Computed values

At the rev-vdW-DF2 level, adsorbed MoO2Cl2 on bare Pt(111) (molecular adsorption, coverage 0.94 nm⁻²) (remark: partly dissociated, with a bond stretched by over 18%) shows a shortest bond from adsorbate Mo to surface Pt of 2.50 Å.